First-principles data

HSE06 predicts that the (100) surface plane of Sc4TiAs5 in I4/m, No. 87 (film 8.4 angstroms in thickness) has a density of states within about 0.2 eV of the Fermi level of 0.334 states/eV per atom.